Relaxed structures from a DFT study of a C vacancy near the interface of SiO2 on the polar faces of 4H-SiC (model 3)

They can include metastable forms and reference structures, such as a clean host or a free molecule. Learned potentials proposed many of the starting structures, and made any amorphous part.

A periodic cell (C181H16O124Si238, charge +1, net moment 1 μB), relaxed in HSE06:
559
Lattice="10.6704 11.089 0 -11.524 11.089 0 -0.2774 0.1456 26.3739" pbc="T T T"
C 4.131 4.485 0.593
C 3.287 7.471 0.57
C 3.687 15.565 0.63
C 2.855 18.555 0.599
C 1.961 2.173 0.747
C -0.967 3.007 0.735
C 1.157 5.211 0.744
C -5.581 9.63 0.698
C 5.51 9.645 0.679
C -3.486 11.864 0.692
C 7.61 11.875 0.671
C -6.488 12.602 0.704
C 4.6 12.609 0.719
C -4.38 14.843 0.677
C 6.702 14.844 0.693
C -1.802 5.96 0.798
C -4.783 6.697 0.787
C 6.324 6.701 0.753
C 0.339 8.162 0.806
C -2.57 8.968 0.849
C 8.517 8.969 0.818
C -8.68 10.401 0.835
C -11.482 11.135 0.75
C -0.383 11.129 0.789
C 1.532 13.251 0.809
C -1.387 14.088 0.75
C 0.73 16.293 0.766
C -2.221 17.045 0.801
C -0.088 19.25 0.799
C 2.417 10.398 0.855
Si 2.875 5.726 1.248
Si -7.805 13.83 1.229
Si 0.729 3.488 1.338
Si -2.251 4.234 1.326
Si -6.084 7.928 1.318
Si 5.022 7.932 1.283
Si -6.905 10.873 1.287
Si 4.192 10.879 1.289
Si -1.751 12.343 1.294
Si 9.348 12.346 1.277
Si -4.783 13.108 1.313
Si 6.312 13.108 1.318
Si 3.288 13.826 1.271
Si -2.671 15.322 1.328
Si -5.668 16.061 1.294
Si 5.417 16.058 1.321
Si 2.44 16.816 1.282
Si -3.487 18.284 1.349
Si -0.105 6.442 1.367
Si -3.065 7.193 1.368
Si 2.046 8.635 1.353
Si -0.847 9.435 1.443
Si -3.916 10.171 1.383
Si 7.181 10.178 1.362
Si 0.301 14.574 1.367
Si -0.527 17.535 1.377
Si 1.608 19.737 1.375
Si -1.29 20.527 1.409
Si -9.894 11.624 1.622
Si 1.198 11.596 1.675
C 0.748 3.49 3.229
C -2.244 4.23 3.22
C 2.897 5.706 3.16
C -6.085 7.933 3.213
C 5.027 7.927 3.182
C 2.083 8.614 3.23
C 7.169 10.158 3.237
C -6.923 10.878 3.202
C 4.171 10.881 3.203
C -1.792 12.356 3.217
C 9.304 12.359 3.201
C -4.794 13.103 3.203
C 6.301 13.103 3.207
C -7.797 13.838 3.159
C 3.292 13.833 3.195
C -2.667 15.318 3.222
C -5.659 16.06 3.187
C 5.43 16.059 3.211
C 2.458 16.809 3.193
C -3.501 18.297 3.232
C -0.097 6.447 3.251
C -3.074 7.209 3.252
C -0.888 9.413 3.347
C -3.919 10.153 3.254
C 0.321 14.571 3.255
C -0.521 17.54 3.26
C 1.617 19.748 3.264
C -1.344 20.509 3.286
C -9.907 11.625 3.412
C 1.185 11.577 3.492
Si 2.463 3.985 3.817
Si -3.521 5.466 3.844
Si 4.591 6.204 3.816
Si 1.623 6.903 3.84
Si 6.733 8.426 3.839
Si 3.772 9.152 3.831
Si -5.221 11.381 3.849
Si 5.879 11.38 3.847
Si -3.088 13.596 3.842
Si 8.013 13.591 3.838
Si -6.087 14.338 3.814
Si 5.009 14.334 3.831
Si 2.031 15.084 3.844
Si -3.946 16.559 3.835
Si 4.156 17.297 3.842
Si 0.312 1.785 3.904
Si -0.533 4.724 3.858
Si -1.363 7.683 3.892
Si -4.373 8.425 3.858
Si -7.353 9.163 3.866
Si 8.882 10.647 3.87
Si -2.211 10.65 3.884
Si -8.177 12.129 3.883
Si 2.919 12.12 3.907
Si -0.121 12.869 3.925
Si -0.96 15.82 3.869
Si 1.185 18.028 3.877
Si -1.794 18.781 3.88
Si 0.343 20.969 3.945
Si 0.844 9.786 3.981
C 2.459 3.995 5.721
C -3.514 5.483 5.739
C 4.585 6.215 5.714
C 1.607 6.926 5.731
C -4.374 8.431 5.75
C 6.718 8.43 5.732
C 3.744 9.178 5.723
C -5.228 11.386 5.742
C 5.863 11.383 5.739
C -3.102 13.612 5.739
C 8.005 13.601 5.735
C -6.088 14.346 5.713
C 5.005 14.336 5.728
C 2.029 15.089 5.745
C -3.952 16.568 5.73
C 4.159 17.305 5.736
C 0.317 1.788 5.782
C -0.53 4.744 5.751
C -1.342 7.735 5.782
C -7.358 9.172 5.76
C 8.864 10.649 5.761
C -2.243 10.676 5.77
C -8.197 12.133 5.769
C 2.861 12.103 5.792
C -0.141 12.907 5.798
C -0.961 15.839 5.761
C 1.183 18.041 5.768
C -1.808 18.788 5.769
C 0.332 20.99 5.818
Si 2.054 8.639 6.297
Si -5.66 16.072 6.341
Si 0.755 3.513 6.38
Si -2.235 4.242 6.357
Si 2.895 5.707 6.362
Si -0.092 6.461 6.389
Si -3.088 7.213 6.377
Si -6.087 7.936 6.377
Si 5.018 7.928 6.358
Si 7.153 10.149 6.366
Si -3.962 10.152 6.38
Si -6.932 10.894 6.385
Si 4.166 10.889 6.386
Si -9.916 11.642 6.402
Si -1.838 12.401 6.399
Si 9.283 12.373 6.381
Si -4.812 13.116 6.35
Si 6.294 13.109 6.352
Si -7.786 13.86 6.364
Si 3.299 13.862 6.383
Si 0.323 14.632 6.399
Si -2.669 15.342 6.359
Si 5.436 16.074 6.355
Si 2.459 16.814 6.383
Si -0.526 17.563 6.392
Si -3.519 18.292 6.363
Si 1.612 19.76 6.413
Si -1.383 20.507 6.411
Si -1.02 9.47 6.461
Si 1.121 11.727 6.471
C -2.228 4.251 8.235
C 2.875 5.73 8.246
C 5 7.941 8.239
C 1.994 8.712 8.208
C 7.152 10.143 8.25
C -4.811 13.113 8.23
C 6.29 13.109 8.23
C -7.796 13.867 8.243
C -2.659 15.345 8.237
C -5.668 16.079 8.225
C 5.433 16.077 8.236
C -3.517 18.297 8.244
C 0.758 3.517 8.266
C -0.092 6.48 8.27
C -3.083 7.209 8.252
C -6.09 7.937 8.261
C -0.955 9.439 8.315
C -3.947 10.146 8.261
C -6.939 10.896 8.264
C 4.155 10.893 8.258
C -9.922 11.646 8.294
C 1.161 11.659 8.325
C -1.818 12.38 8.266
C 9.286 12.371 8.253
C 3.3 13.865 8.255
C 0.328 14.614 8.281
C 2.452 16.818 8.27
C -0.522 17.572 8.279
C 1.606 19.767 8.3
C -1.383 20.513 8.299
Si -3.944 3.755 8.832
Si -4.375 14.848 8.831
Si 2.037 2.286 8.915
Si -0.953 3.004 8.87
Si 4.148 4.494 8.879
Si 1.176 5.24 8.905
Si -1.8 5.98 8.879
Si -4.794 6.715 8.869
Si 6.301 6.716 8.857
Si 3.292 7.451 8.877
Si 0.321 8.199 8.931
Si -2.672 8.919 8.928
Si 8.44 8.919 8.915
Si -5.661 9.661 8.888
Si 5.442 9.661 8.876
Si -8.644 10.406 8.918
Si 2.451 10.412 8.901
Si 10.559 11.15 8.928
Si -3.528 11.88 8.867
Si 7.579 11.873 8.857
Si -6.528 12.63 8.87
Si 4.574 12.629 8.871
Si 1.61 13.397 8.935
Si -1.386 14.105 8.882
Si 3.723 15.585 8.892
Si 0.749 16.341 8.92
Si -2.23 17.076 8.879
Si 2.876 18.532 8.927
Si -0.101 19.292 8.947
Si -0.552 11.167 8.954
C -0.953 2.996 10.744
C -3.94 3.759 10.691
C -4.783 6.72 10.741
C -3.528 11.864 10.733
C 7.572 11.862 10.725
C -6.537 12.63 10.749
C 4.56 12.628 10.748
C -4.369 14.85 10.69
C -5.215 17.811 10.729
C -0.119 0.071 10.835
C 4.137 4.497 10.767
C 1.17 5.248 10.798
C -1.782 5.989 10.757
C 3.282 7.449 10.792
C 0.332 8.219 10.846
C -2.647 8.911 10.831
C -5.66 9.655 10.768
C 5.437 9.655 10.754
C -8.646 10.412 10.809
C 2.445 10.41 10.79
C -0.552 11.165 10.847
C -9.484 13.384 10.819
C 1.613 13.389 10.831
C -1.382 14.089 10.754
C 3.713 15.584 10.779
C 0.744 16.34 10.814
C -2.211 17.08 10.76
C 2.867 18.527 10.832
C -3.073 19.998 10.824
C -0.095 19.306 10.864
Si -2.221 4.251 11.3
Si -5.227 4.99 11.299
Si -4.811 13.118 11.277
Si 6.291 13.114 11.272
Si -2.651 15.345 11.305
Si -5.657 16.082 11.291
Si 0.733 3.522 11.402
Si -3.078 7.161 11.433
Si -6.079 7.923 11.389
Si 5.013 7.926 11.367
Si -3.951 10.145 11.386
Si 7.149 10.143 11.375
Si -6.931 10.899 11.39
Si 4.165 10.896 11.378
Si -9.923 11.656 11.434
Si 1.174 11.657 11.434
Si -1.869 12.393 11.433
Si 9.235 12.387 11.42
Si 0.304 14.617 11.414
Si -3.508 18.254 11.426
Si 2.864 5.713 11.455
Si -0.091 6.485 11.453
Si -9.052 8.705 11.493
Si 2.042 8.706 11.479
Si -0.953 9.445 11.513
Si -7.77 13.876 11.462
Si 3.332 13.876 11.47
Si 2.44 16.799 11.478
Si -0.519 17.577 11.464
Si -1.38 20.534 11.511
C -2.193 4.264 13.118
C -5.245 4.997 13.11
C -4.814 13.096 13.082
C 6.284 13.094 13.077
C -2.622 15.356 13.122
C -5.674 16.087 13.102
C 5.018 7.889 13.238
C 7.133 10.117 13.245
C 0.703 3.532 13.278
C -6.073 7.889 13.258
C -3.96 10.118 13.255
C -6.909 10.894 13.271
C 4.183 10.892 13.257
C -9.923 11.692 13.313
C 1.176 11.69 13.311
C 9.178 12.401 13.342
C 0.276 14.62 13.289
C -3.504 18.205 13.347
C 2.858 5.69 13.411
C -0.065 6.5 13.368
C -3.073 7.114 13.352
C -9.019 8.735 13.425
C 2.077 8.734 13.408
C -1.922 12.403 13.351
C -7.733 13.883 13.437
C 3.366 13.881 13.442
C 2.433 16.776 13.434
C -0.494 17.59 13.38
C -0.945 9.471 13.466
C -1.376 20.561 13.467
Si 0.233 1.81 13.83
Si -2.82 2.665 13.842
Si 4.626 6.148 13.843
Si -4.36 8.359 13.834
Si 6.731 8.359 13.82
Si -5.201 11.434 13.769
Si 5.891 11.43 13.754
Si -0.193 12.897 13.834
Si -3.251 13.759 13.849
Si -0.59 4.773 13.878
Si -3.565 5.272 13.866
Si 3.851 9.17 13.944
Si -8.168 12.125 13.911
Si 2.93 12.123 13.908
Si -5.881 14.403 13.872
Si 5.22 14.399 13.875
Si -1.018 15.863 13.885
Si -3.996 16.365 13.862
Si 4.203 17.235 13.859
Si 2.383 3.927 14.023
Si 1.647 7.01 14.02
Si -1.386 7.693 14.003
Si -7.243 9.172 13.959
Si -2.323 10.67 13.99
Si 8.77 10.672 13.985
Si 1.958 15.013 14.036
Si 1.219 18.099 14.036
Si -1.819 18.785 14.004
Si -10.296 10.008 14.061
Si 0.805 10.005 14.057
C -3.937 3.738 15.085
C -4.371 14.835 15.085
O 0.084 1.89 15.44
O 6.697 8.253 15.442
O 6.011 11.648 15.367
O -5.06 11.66 15.381
O -0.337 12.963 15.444
O -0.899 4.849 15.507
O -6.238 5.934 15.466
O 4.846 5.941 15.451
H -1.402 7.664 15.484
O -4.388 8.253 15.456
O -8.107 11.94 15.531
O 2.993 11.94 15.527
O -1.325 15.93 15.512
H -1.844 18.756 15.485
O -6.862 9.149 15.585
O 4.226 9.145 15.571
O -2.636 10.676 15.622
O 8.446 10.686 15.615
O 2.045 3.652 15.652
O 1.774 7.215 15.653
O -10.093 10.264 15.702
O 1.016 10.256 15.699
O 1.619 14.73 15.662
O 1.344 18.302 15.671
H -3.933 3.73 16.169
H -4.37 14.831 16.169
Si -3.979 11.102 16.446
Si 7.097 11.105 16.432
Si 1.011 2.668 16.502
Si -5.542 8.743 16.48
Si 5.545 8.742 16.468
Si 0.584 13.745 16.51
Si -9.136 11.273 16.586
Si 1.971 11.267 16.584
Si 4.705 6.044 17.049
Si -0.586 4.903 17.093
Si -1.012 15.982 17.097
Si 4.287 17.133 17.063
Si 1.864 6.775 17.209
Si 1.439 17.854 17.225
O -4.794 9.949 17.261
O 6.293 9.947 17.252
O 1.276 12.545 17.322
O -9.825 12.558 17.317
O 7.46 12.293 17.441
O 0.009 3.454 17.496
O 0.583 5.901 17.473
O 3.17 5.882 17.463
O -5.88 7.53 17.488
O 5.21 7.529 17.478
O -3.592 12.273 17.467
O -0.426 14.527 17.498
O 0.165 16.967 17.486
O 2.752 16.97 17.474
O -8.398 10.544 17.808
O 2.724 10.546 17.802
O -6.026 15.943 17.773
O 5.083 15.948 17.795
O -1.762 5.5 18.035
O -2.195 16.591 18.024
O 1.836 7.863 18.403
O 1.404 18.937 18.424
Si 7.175 12.745 18.942
Si -3.909 12.752 18.955
O -4.488 14.257 18.974
O 6.626 14.262 19.003
Si -5.797 15.182 19.177
Si 5.32 15.193 19.203
Si -1.466 6.292 19.448
O -0.569 7.658 19.421
Si -8.523 10.537 19.422
Si 2.601 10.538 19.416
Si -1.892 17.36 19.447
O -1.004 18.732 19.436
O -7.051 14.256 19.609
O 4.063 14.274 19.642
Si 0.929 8.228 19.709
O -4.977 11.768 19.684
O 6.095 11.772 19.671
O 8.576 12.637 19.746
Si 0.493 19.303 19.726
O -9.937 9.825 19.841
O 1.18 9.836 19.831
O -2.523 12.705 19.791
O -7.267 9.629 19.914
O 3.852 9.618 19.903
O -2.915 6.73 19.984
O -3.339 17.771 20.012
O -8.466 12.033 20.056
O 2.664 12.032 20.055
O -5.075 5.226 20.329
O -5.529 16.299 20.309
O -0.704 5.21 20.396
O -1.106 16.257 20.353
O -5.226 7.878 20.489
O 5.887 7.856 20.52
Si -7.674 13.272 20.745
Si -4.312 6.579 20.766
Si 3.439 13.272 20.763
Si -4.744 17.626 20.781
Si -6.321 8.942 21.028
Si 4.792 8.935 21.027
O 1.379 7.629 21.156
O 0.948 18.708 21.175
Si -5.239 11.692 21.292
Si 5.864 11.689 21.283
Si 8.655 12.718 21.351
Si -2.472 12.787 21.397
O -5.512 10.163 21.741
O 5.6 10.159 21.733
O -6.495 12.633 21.654
O 4.617 12.631 21.672
O -8.592 14.15 21.736
O -1.593 3.109 21.77
Si -0.736 4.462 21.824
O 2.511 14.134 21.759
O -2.109 14.284 21.836
Si -1.16 15.585 21.817
O -7.274 8.131 22.039
O 3.823 8.147 22.041
O 9.696 11.663 21.982
O -1.399 11.765 22.032
O -3.92 12.328 21.983
O 7.196 12.316 21.954
O 2.817 5.71 22.086
O 2.38 16.78 22.101
O -3.966 6.427 22.344
Si 2.486 7.284 22.285
Si 2.06 18.358 22.298
O 0.715 4.17 22.439
O 0.277 15.224 22.428
O -4.411 17.422 22.358
Si 2.315 4.265 22.609
Si 1.875 15.335 22.623
O -1.511 5.421 22.842
O -1.859 16.665 22.776
O 8.809 9.562 23.276
O -2.328 9.658 23.308
Si -2.866 6.003 23.434
Si 9.518 11.009 23.438
Si -3.266 17.044 23.422
Si -1.585 11.086 23.475
O 2.037 7.601 23.849
O 1.627 18.664 23.869
O -11.212 11.035 24.117
O -0.118 11.063 24.15
O 2.733 4.19 24.19
O 2.26 15.265 24.213
O -2.359 7.282 24.266
O -2.924 18.312 24.342
O 8.587 11.844 24.45
Si -3.452 19.804 24.437
O -3.473 5.024 24.539
Si -2.98 8.73 24.457
O 6.464 8.68 24.521
O -2.487 11.937 24.502
O -3.706 15.916 24.465
O -4.582 8.585 24.59
O -6.219 15.245 24.605
O -7.085 9.056 24.703
O 3.968 9.121 24.692
O -5.105 11.055 24.688
O 5.921 11.161 24.692
O -4.443 13.473 24.69
O 6.834 13.565 24.671
O 4.807 15.096 24.655
O 4.095 6.408 24.753
O 3.673 17.441 24.786
Si 3.187 7.731 25.034
Si 3.933 4.825 25.095
Si -7.897 7.689 25.06
Si 3.475 15.861 25.127
Si -5.675 9.633 25.222
Si 5.384 9.709 25.194
Si -3.932 12.06 25.213
Si 7.175 12.092 25.188
Si -4.754 14.945 25.193
Si 6.312 14.965 25.215
Si -10.694 11.478 25.568
Si 0.401 11.481 25.606
O 1.368 1.96 25.724
O -2.492 9.389 25.846
O 8.573 9.385 25.811
O -9.345 10.549 25.802
O 1.745 10.546 25.825
O 0.948 13.042 25.785
H -1.213 3.177 26.011
H 0.817 5.348 26.02
H 6.071 6.848 26.033
H -6.754 12.727 25.98
H 4.32 12.748 25.995
H -1.624 14.256 26.027
H 0.399 16.422 26.042
H -2.06 6.129 26.082
H -5.034 6.84 26.067
H 0.036 8.333 26.084
H -2.467 17.208 26.085
H -0.367 19.405 26.077
